According to B3LYP-D4/C-PCM with no outer waters, aqueous [Pd(C3H2O4)2]²⁻ (square planar, singlet, ligand bound by 4 carboxyl O; ligand, in any protonation state: malonate) has a Pd–O coordination distance for the bound carboxyl group of 2.021 Å.